Calculated properties

Ni2 Sc7 Te2 (space group Imm2, #44)
functional: r²SCAN, for the best-conducting or the mean polarisation
remark: above a zero of ε1 at 0.91 eV that is too damped to count
energy of the lowest plasmon for the best-conducting or the mean polarisation: 14.82 eV

Ge1 Mn1 Rh1 (space group Ima2, #46)
functional: r²SCAN, for the best-conducting or the mean polarisation
remark: above a zero of ε1 at 0.61 eV that is too damped to count
energy of the lowest plasmon for the best-conducting or the mean polarisation: 19.52 eV

dihafnium silicide (space group I4/mcm, #140)
functional: r²SCAN, for the best-conducting or the mean polarisation
remark: above a zero of ε1 at 2.16 eV that is too damped to count
energy of the lowest plasmon for the best-conducting or the mean polarisation: 18.70 eV

Al3 Nd2 Ru1 (space group P6<sub>3</sub>/mmc, #194)
functional: r²SCAN+rVV10, for the best-conducting or the mean polarisation
remark: above a zero of ε1 at 0.38 eV that is too damped to count
energy of the lowest plasmon for the best-conducting or the mean polarisation: 14.38 eV

Al4 Fe3 Mn2 (space group P-3m1, #164)
functional: r²SCAN, for the best-conducting or the mean polarisation
remark: above a zero of ε1 at 2.04 eV that is too damped to count
energy of the lowest plasmon for the best-conducting or the mean polarisation: 18.06 eV

Hf2 Sb3 Te1 (space group Pnnm, #58)
functional: r²SCAN+rVV10, for the best-conducting or the mean polarisation
remark: above a zero of ε1 at 0.37 eV that is too damped to count
energy of the lowest plasmon for the best-conducting or the mean polarisation: 17.40 eV

Sn1 Ta2 (space group I4/mmm, #139)
functional: r²SCAN, for the best-conducting or the mean polarisation
remark: above a zero of ε1 at 0.74 eV that is too damped to count
energy of the lowest plasmon for the best-conducting or the mean polarisation: 19.75 eV

Ti3ZnN (space group Cmcm)
functional: r²SCAN+rVV10, for the best-conducting or the mean polarisation
remark: above a zero of ε1 at 1.09 eV that is too damped to count
energy of the lowest plasmon for the best-conducting or the mean polarisation: 15.48 eV